First-principles data

AgAl [P4/nmm, no. 129]; r2SCAN; reflectance (λ = 450 nm) 70 %; reflectance (λ = 550 nm) 68 %; reflectance (λ = 633 nm) 70 %; reflectance (λ = 650 nm) 70 %
YScP2 [P4/mmm, no. 123]; r2SCAN; reflectance (λ = 450 nm) 38 %; reflectance (λ = 550 nm) 39 %; reflectance (λ = 633 nm) 40 %; reflectance (λ = 650 nm) 40 %
Ga2Al2Sn [I4/mmm, no. 139]; r2SCAN; reflectance (λ = 450 nm) 82 %; reflectance (λ = 550 nm) 83 %; reflectance (λ = 633 nm) 80 %; reflectance (λ = 650 nm) 80 %
Ca4Ir2Zn3 [C2/m, no. 12]; r2SCAN; reflectance (λ = 450 nm) 43 %; reflectance (λ = 550 nm) 50 %; reflectance (λ = 633 nm) 51 %; reflectance (λ = 650 nm) 52 %
Ba3Pd4Sn4 [Immm]; r2SCAN; reflectance (λ = 450 nm) 41 %; reflectance (λ = 550 nm) 59 %; reflectance (λ = 633 nm) 61 %; reflectance (λ = 650 nm) 61 %
BaNi5Sb3 [Cmcm, no. 63]; r2SCAN; reflectance (λ = 450 nm) 35 %; reflectance (λ = 550 nm) 52 %; reflectance (λ = 633 nm) 57 %; reflectance (λ = 650 nm) 57 %
Ca2Pd3Sn4 [Cmce, no. 64]; r2SCAN; reflectance (λ = 450 nm) 50 %; reflectance (λ = 550 nm) 61 %; reflectance (λ = 633 nm) 63 %; reflectance (λ = 650 nm) 64 %
Ti4AuAlN2 [P-6m2]; r2SCAN; reflectance (λ = 450 nm) 53 %; reflectance (λ = 550 nm) 53 %; reflectance (λ = 633 nm) 51 %; reflectance (λ = 650 nm) 52 %
La2Pt4Al3Si [P-4m2, no. 115]; r2SCAN; reflectance (λ = 450 nm) 49 %; reflectance (λ = 550 nm) 47 %; reflectance (λ = 633 nm) 54 %; reflectance (λ = 650 nm) 56 %
Mg2Ir5SnB2 [P4/mbm, no. 127]; r2SCAN; reflectance (λ = 450 nm) 45 %; reflectance (λ = 550 nm) 48 %; reflectance (λ = 633 nm) 46 %; reflectance (λ = 650 nm) 47 %
V2Ni6Pd [C2/m, no. 12]; r2SCAN; reflectance (λ = 450 nm) 71 %; reflectance (λ = 550 nm) 71 %; reflectance (λ = 633 nm) 71 %; reflectance (λ = 650 nm) 70 %
LaYGa3 [Cmcm, no. 63]; r2SCAN; reflectance (λ = 450 nm) 46 %; reflectance (λ = 550 nm) 42 %; reflectance (λ = 633 nm) 50 %; reflectance (λ = 650 nm) 51 %
La2Pd6B [R-3m, no. 166]; r2SCAN; reflectance (λ = 450 nm) 42 %; reflectance (λ = 550 nm) 50 %; reflectance (λ = 633 nm) 52 %; reflectance (λ = 650 nm) 51 %
Ba2NiZn6 [P-3m1, no. 164]; r2SCAN; reflectance (λ = 450 nm) 57 %; reflectance (λ = 550 nm) 55 %; reflectance (λ = 633 nm) 59 %; reflectance (λ = 650 nm) 60 %
Ca2NiGe3 [Fmmm]; r2SCAN; reflectance (λ = 450 nm) 42 %; reflectance (λ = 550 nm) 43 %; reflectance (λ = 633 nm) 41 %; reflectance (λ = 650 nm) 41 %
NbV2Si6 [C222, no. 21]; r2SCAN; reflectance (λ = 450 nm) 47 %; reflectance (λ = 550 nm) 51 %; reflectance (λ = 633 nm) 51 %; reflectance (λ = 650 nm) 51 %